[DFT (r2SCAN)] Pb2SnSTeSe (Cm) (remark: doubtful: it includes the strain energy of another functional's geometry): alloy formation enthalpy from the P3m1 parent compounds Pb2SnSTe2 and Pb2SnSSe2 = 12.00 meV per atom